Computed values

DFT-HSE06 gives KLaMgTeO6 (space group Pc) a calculated E_g of 4.52 eV.

DFT-HSE06 predicts that the magnesium mercury aluminum selenide Mg3HgAl4Se10 (space group C2, no. 5) has a calculated E_g of 2.80 eV.

DFT-HSE06 predicts that KYZrO4 (space group P-421m) has a calculated E_g of 5.02 eV.

DFT-r2SCAN gives the cadmium zinc tin oxide CdZn2Sn3O9 (space group P3c1, no. 158) a calculated E_g of 1.74 eV.

r²SCANh gives CuAl3SnAs4Se (space group P1) a calculated E_g of 1.49 eV.

DFT-HSE06 gives the manganese scandium hafnium oxide MnSc14HfO24 (space group P-1, no. 2) a calculated E_g of 3.85 eV.

DFT-r2SCAN predicts that NdAg2In (space group Fm-3m) (remark: 4f levels left out) has a calculated E_g of 0.00 eV.

DFT-HSE06 predicts that the gallium chromium sulfide GaCrS3 (space group P3c1, no. 158) has a calculated E_g of 2.42 eV.

DFT-HSE06 gives Cu16Cd7InCmSn7Te24S8 (space group P1, no. 1) a calculated E_g of 0.79 eV.

DFT-HSE06 predicts that the magnesium hafnium nitride Mg6Hf9N16 (space group P-42m, no. 111) has a calculated E_g of 1.73 eV.

DFT-HSE06 gives Ba8As2Se5 (space group I4/mmm, no. 139) a calculated E_g of 0.00 eV.

DFT-HSE06 predicts that the lithium calcium vanadium oxide LiCa5V3O9 (space group P1, no. 1) has a calculated E_g of 2.00 eV.

DFT-r2SCAN gives Ca2OSe (space group Pmmn, no. 59) a calculated E_g of 2.67 eV.

DFT-HSE06 gives Se2S7 (space group C2, no. 5) a calculated E_g of 2.98 eV.

DFT-HSE06 predicts that SnOF2 (space group C2/c) has a calculated E_g of 3.65 eV.

HSEsol predicts that Mg3Hg4Cd8InS16 (space group P-4m2, no. 115) has a calculated E_g of 0.00 eV.